oxygen vacancy (V_O) close to the interface between amorphous HfO2 and amorphous SiO2 (site in the amorphous HfO2 film, 0.3 Å off interface 1, bonds to 1 hafnium and 1 silicon) was studied in TASK (remark: one site in one model; a metastable level in HSE06; the same calculation in HSE06 missed its lab check), where its E(+1/0) − E_V, with E_V of amorphous HfO2 equals 1.93 eV.

Within HISS, oxygen vacancy (V_O) close to the interface between amorphous HfO2 and amorphous Al2O3 (at a depth of 4.2 Å in amorphous Al2O3 from interface 2, 3-fold coordinated by Al) (remark: one site in one model; a metastable level in HSE06; a nearby site is lower; a lower state of another sort isn't counted; a lower structure may be missing; the same calculation in HSE06 missed its lab check) is found to have an E(+2/+1) − E_V, with E_V of amorphous HfO2 of 5.06 eV.